DFT results

1. 5-layer stack of BN in Ab Bc Cb Bc Ca stacking, stacking notation starts at the bottom, capitals mark anions: r²SCAN+rVV10 (remark: not checked against measurements) energy of the conduction band bottom at M with the top-side vacuum level set to zero -1.119 eV, projected weight of the lowest-energy conduction band state on layer 1 from the bottom 7 %, projected weight of the lowest-energy conduction band state on layer 2 from the bottom 26 %, projected weight of the lowest-energy conduction band state on layer 3 from the bottom 40 %, projected weight of the lowest-energy conduction band state on layer 4 from the bottom 22 %, projected weight of the lowest-energy conduction band state on layer 5 from the bottom 6 %